Calculated properties

When gaseous AlH3(PMe3) (name: trihydrido(trimethylphosphine)aluminium) is calculated with r²SCAN-D4//ωB97X-D3(BJ) (remark: not checked against measurements), the vertical IE is 9.13 eV and the adiabatic IP (cation fragments into a weakly bound complex) is 7.65 eV.